Calculated properties

## CuGaO2, doped with 10^20.7 cm⁻³ Mg, grown at 1100 °C with anion share 0.65 and copper share 1
Our DFT code (r2SCAN) results
remark: a lower limit
log10 concentration at the solubility limit (at./cm³): 21.50

## CsInTi₂O₆(0 0 1) surface (P1̄, No. 2)
r2SCAN+rVV10 results
surface energy: 0.45 J/m²

## ZnTe grown at 1000 °C and anion share 0.2 with Li and S doping concentrations of 10^19.8 and 10^17.5 cm⁻³
VASP (PBEsol) results
log10 of the hole concentration in cm⁻³: 19.47
base-10 logarithm of the compensating charge per cubic centimeter: 19.04
log10 concentration at the solubility limit (at./cm³): 21.09
dopant supersaturation: -0.234 eV

## H₂N-Si-NH-Si-OCH₃ dimer configuration (strain ε = −1%)
GGA-PBE results
strain and steric energy penalty: 0.16 eV per dimer
IP: 3.47 eV

## Ru₂VSb (Fm3̄m, No. 225)
r²SCAN results
maximum on-site magnetic moment: 1.89 Bohr magnetons
saturation magnetic polarisation Js: 0.00 T
energy of the lowest non-ferromagnetic order relative to the ferromagnetic state: -36 meV per magnetic atom

## ZnIr₂Se₄ (Fd3̄m, No. 227), start: r²SCAN
G₀W₀@r2SCAN results
min. Eg^dir (G0W0, r2SCAN start): 1.40 eV
minimum direct gap minus fundamental gap from G0W0 on top of r2SCAN: 0.04 eV

## GaP grown at 950 °C with anion share 0.5, incorporating 10% GaAs and 10^19.5 beryllium atoms per cm³
Our DFT code (r2SCAN) results
log10 of the hole concentration in cm⁻³: 19.50
acceptor energy level: 0.0373 eV
log10 concentration at the solubility limit (at./cm³): 20.29
dopant supersaturation: -0.400 eV

## Si: silicon with 3 Si added, structure b39126
Our DFT code (PBEsol) results
total energy change from the initial state: 0.50 eV

## Th₃GeO₈ (I4̄2m, No. 121)
r²SCAN results
V/N: 14.2 Å3/atom

## Pb₂BiF₇ (Cm, No. 8)
r²SCAN results
enthalpy of formation: -2.56 eV/atom

## nickel digermanide (NiGe₂) (Fm3̄m, No. 225)
r²SCAN results
computed Eg: 0.00 eV

## gold (Au)
r²SCAN results
net spin moment: 0.00 μB per atom

## Eu₂SF₂ (P3̄m1, No. 164)
r²SCAN results
ρ_calc: 6.22 g/cm^3
formation energy ΔEcp relative to the most competing phases: 19 meV per atom
cohesive energy: 5.23 eV/atom

## EuNiGe₂ (Cmcm, No. 63)
r²SCAN results
ρ_calc: 7.89 g/cm^3
formation energy ΔEcp relative to the most competing phases: -36 meV per atom
cohesive energy: 4.31 eV/atom
density of states at the Fermi level: 0.63 per eV per atom

## Ba₂CdAs₂ (Pmmn, No. 59)
r²SCAN results
net spin moment: 0.00 μB per atom

## HoAuSi (P6₃mc, No. 186)
r²SCAN results
ρ_calc: 10.68 g/cm^3
formation energy ΔEcp relative to the most competing phases: -18 meV per atom
density of states at the Fermi level: 0.39 per eV per atom

## thallium(I) formate (TlHCO₂) (Pnna, No. 52)
r²SCAN results
self-trapped hole (STH) level above Ev: 1.88 eV
STH binding energy: 0.57 eV

## NiAs-type scandium monotelluride(101̄1) surface
GGA-PBE results
vacuum work function: 2.78 eV

## TaC gate on 2.5 nm HfO₂ with a 0.5 nm SiO₂ interfacial layer, 3 N in the oxygen plane and 2 Hf in the plane of contact
drift-diffusion with the PBEsol/HSE06 barrier results
gate voltage at threshold: -0.0703 V

## double perovskite Ba₂NiMoO₆
r2SCAN+U results
ρ_calc: 6.64 g/cm^3
formation energy ΔEcp relative to the most competing phases: -23 meV per atom

## CdAl2Te4 (I-42m)
r2SCAN with spin-orbit coupling results
r²SCAN-calculated overall uniaxial share of spin polarisation at the conduction band edge: 50 %
valence-band-edge valley splitting calculated with r²SCAN: 0.000 meV

## ThP₂(3 1 1) surface (Fm3̄m, No. 225)
r2SCAN+rVV10 results
vacuum work function: 3.44 eV

## strontium fluoride iodide (SrIF) (R3̄m, No. 166)
r²SCAN results
V/N: 30.4 Å3/atom

## AcBO3 (P21/m)
r²SCAN results
ρ_calc: 6.78 g/cm^3
formation energy ΔEcp relative to the most competing phases: 16 meV per atom
cohesive energy: 7.00 eV/atom